compound	symmetry	case	method	remark	result	lab value
NdCuS2	P21/c	Cu vacancy	HSE06	4f levels left out	transition level ε(0/−1) measured from the VBM 0.03 eV; transition level ε(0/−1) measured down from the CBM 2.04 eV	-
ZrSe₂.₂₅S₀.₇₅	No. 11	chemically disordered alloy	HSE06	-	energy gap to the conduction band edge at the zone-boundary point k = (0.5, 0, −0.5) 1.36 eV; energy gap to the conduction band edge at the zone-boundary point k = (0, 0, 0.5) 1.44 eV	-
carborundum (SiC)	No. 156	vanadium substituting for Si, Wyckoff site 1b, x = 1/3, y = 2/3, z = 0.6	HSE06	-	transition level ε(+1/0) measured from the VBM 1.12 eV; transition level ε(+1/0) measured down from the CBM 1.51 eV; transition level ε(0/−1) measured from the VBM 1.99 eV; transition level ε(0/−1) measured down from the CBM 0.64 eV	SiC (6H, P63mc): defect level above the valence band = 1.31 eV (for V, donor), defect level below the conduction band = 1.35 eV (for V, donor), defect level above the valence band = 2.4 eV (for V, acceptor), defect level below the conduction band = 0.72 eV (for V, acceptor (-/0), one of two values for inequivalent levels)
La₃CuGeS₇	No. 173	neutral Cu vacancy, copper chemical potential at its upper limit	r2SCAN	-	defect formation energy 1.69 eV	-
Li₂Nb₄O₁₁(0 1 0) slab	No. 12	Li₂Nb₄O₁₁ termination above Li₂Nb₄O₁₁	r2SCAN+rVV10	-	energy of occupied surface states above the valence band maximum 0.16 eV; half the trace of the surface stress tensor (tensile positive) 0.5 N/m	-
pyroxmangite (manganese(II) metasilicate)	-	(1 0 0) surface, O (out of MnO₃) termination above Mn (out of MnO), O (out of MnO), MnO₂ (out of MnO₃) and Si	r2SCAN+U	-	sphere-integrated magnetic moment of the topmost manganese atoms 3.85 μ_B	-
Sn₂OF₅(1 1 -1) slab	No. 12	F termination above SnO, from the bulk band edges	HSE06	-	IP 9.09 eV	-
Dy2ZnS4	Pnma	Mg on Dy's site, site 4a at 0 0 0	HSE06	4f levels left out	transition level ε(+3/−1) measured from the VBM 0.44 eV; transition level ε(+3/−1) measured down from the CBM 2.88 eV	-
Rb₃AuPb₄(0 1 0) slab	No. 59	a half layer of Rb termination above Pb	r2SCAN	The ionisation energy lies outside the usual range, so it may be wrong	specific surface energy 0.21 J/m^2	-
high-temperature clinoenstatite (MgSiO3)	C2/c	N on O's site, site 8f at 0.15 0.47 0.88, in the growth that favours it most	r2SCAN with HSE06 band edges	-	E_form at the VBM (q = +1) 1.25 eV; E_form at the VBM (q = 0) 2.20 eV; E_form at the VBM (q = -1) 4.98 eV	-
RhSbSe	No. 198	Se vacancy	r2SCAN with HSE06 band edges	-	N_unpaired (q = +2) 0.00; N_unpaired (q = +1) 1; N_unpaired (q = 0) 0.00	-
CaMgGe	Pnma	self-trapped electron	r2SCAN	no self-trapped carrier was found	self-trapping energy EST 0.00 eV	-
AgCuHgSiSe₄	No. 82	Si vacancy, at the chemical potential limit most favorable to the defect	r2SCAN with HSE06 band edges	further charges may be stable	formation energy with the Fermi level at midgap 2.34 eV	-
Ba₃AlGe₂	No. 62	Ba diffusing interstitially, path: the easiest	r2SCAN on a learned potential's paths	-	activation energy for migration 0.52 eV	-
Sc₄O₄S₃(1 0 0) slab	No. 38	a half layer of ScOS termination above ScO	r2SCAN	-	specific surface energy 0.96 J/m^2	-
monoclinic hafnium dioxide	No. 14	Ba–Nb complex (Ba(Hf)–Nb(Hf))	HSE06	-	metastable transition level ε(0/−1) measured from the VBM 1.34 eV; metastable transition level ε(0/−1) measured down from the CBM 4.35 eV	-
pentamagnesium digallide (Mg₅Ga₂)	No. 72	(1 1 0) surface, Mg termination above Ga	r2SCAN	-	half the trace of the surface stress tensor (tensile positive) 1.3 N/m	-
orthorhombic distrontium silicide(1 0 0) slab	-	Sr termination above Sr	r2SCAN	-	unoccupied surface-state position below the conduction band edge 0.34 eV; half the trace of the surface stress tensor (tensile positive) 0.7 N/m	-
sapphire (aluminium oxide)	-	Ge–Hf complex (Ge(Al)–Hf(Al))	HSE06	some electrons of Ge_Al–Hf_Al(-4) may be the host's own; Ge_Al–Hf_Al(-4) may not be converged; the host may rearrange around Ge_Al–Hf_Al(-4); shallow levels aren't counted	minimum stable charge -4 e	-
YScIr2	P4/mmm	(102) surface, ending in Ir over YSc	r2SCAN	-	half the trace of the surface stress tensor (tensile positive) 2.6 N/m	-
Ba3Ti2O7	Fmm2	(250) surface, ending in BaO2 (out of Ba3Ti2O7) over BaTiO2 (out of Ba3Ti2O7), Ba2TiO5 (out of Ba3Ti2O7), Ba2Ti2O5 (out of Ba3Ti2O7) and Ba3Ti2O7, from the bulk band edges	HSE06	-	electron affinity (EA) 1.65 eV	-
Bi₃VO₇(0 0 1) slab	No. 2	Bi termination above O, from the bulk band edges	HSE06	-	electron affinity (EA) 2.78 eV	-
LaSb3O9	Cmcm	La on Sb's site, site 4a at 0 0 0	r2SCAN with HSE06 band edges	further charges may be stable	zero-phonon line (ZPL) for electron capture at q = -1 2.26 eV; reorganisation energy λ for electron capture by a centre of charge -1 1.21 eV; mean phonon energy Eph for capture of an electron by the -1 charge state 50 meV; lower bound on the Huang–Rhys factor S for electron capture in charge state -1 24.2; classical energy barrier to non-radiative electron capture by the defect in charge state -1 0.23 eV; PL band maximum ħω_max for radiative capture of a CBM electron in charge state -1 1.05 eV	-
Ru₂NbIn(1 0 0) slab	No. 225	a half layer of Ru termination above NbIn	r2SCAN	-	Δz of surface Ru (positive away from the slab center) -0.33 Å	-
YNi₂B₂(1 1 -1) slab	No. 15	Y termination above Ni	r2SCAN	-	E_vac − EF 2.71 eV	-
ullmannite-type IrSbSe(1 1 0) slab	-	Se termination above Ir₂SbSe	r2SCAN	-	Δz of surface Se (positive away from the slab center) -0.17 Å	-
Y₃BiSe₆	No. 11	Se vacancy, crystallographic site 2e, x/a = 0.38, y/b = 0.25, z/c = 0.53	r2SCAN+rVV10 with HSE06 band edges	further charges may be stable	transition level ε(+2/0) measured from the VBM 1.08 eV; transition level ε(+2/0) measured down from the CBM 1.07 eV	-
Ag₃VSe₃S(10-11) slab	No. 160	a half layer of Ag termination above Se, from the bulk band edges	r2SCAN+rVV10	-	IP 4.19 eV	-
RbDyS2	R-3m	Rb vacancy	r2SCAN+rVV10 with HSE06 band edges	4f levels left out	transition level ε(+1/0) measured from the VBM 0.31 eV; transition level ε(+1/0) measured down from the CBM 2.88 eV; transition level ε(0/−1) measured from the VBM 0.36 eV; transition level ε(0/−1) measured down from the CBM 2.83 eV	-
Y₃Au₃Sb₄	No. 220	O substituting for Sb	r2SCAN with HSE06 band edges	further charges may be stable	transition level ε(+1/−1) measured from the VBM 0.50 eV; transition level ε(+1/−1) measured down from the CBM 0.47 eV; transition level ε(−1/−2) measured from the VBM 0.77 eV; transition level ε(−1/−2) measured down from the CBM 0.20 eV; transition level ε(−2/−3) measured from the VBM 0.90 eV; transition level ε(−2/−3) measured down from the CBM 0.07 eV	-
Cu2MgSiS4	I-42m	Mn on Mg's site	r2SCAN with HSE06 band edges	Its formation energy is below zero at every Fermi level, so either the crystal takes up this defect in bulk, or a competing phase that would limit it isn't listed	transition level ε(0/−1) measured from the VBM 2.94 eV; transition level ε(0/−1) measured down from the CBM 0.04 eV	-
CoSi₃P₃	No. 4	-	r2SCAN	-	Co–Si nearest-neighbor distance 2.19 Å; Co–P nearest-neighbor distance 2.21 Å; Si–P nearest-neighbor distance 2.24 Å	-